Simulation summary

At the rev-vdW-DF2 level, RuCl(CO) adsorbed on the Al/Ru-terminated RuAl(110) surface shows a ruthenium–carbon bond length in the adsorbate of 1.96 Å, a carbon–oxygen bond length in the adsorbate of 1.25 Å and a ruthenium–chlorine bond length in the adsorbate of 2.35 Å.